a free-standing (110) film of 4 cation layers cut from α-PbO2-type (Pbcn) GeO2, indexed on a 4.3 × 5.3 × 4.8 Å cell, with 2 HF taken up on each face per 33 Å² cell
functional: r²SCAN+rVV10
remark: not checked against measurements
surface stress along the cell's 4.77 Å edge (positive if tensile): -1.57 N/m
surface stress perpendicular to the cell's 4.77 Å edge (positive if tensile): -0.04 N/m
magnitude of the shear surface stress along the cell's 4.77 Å edge: 0.00 N/m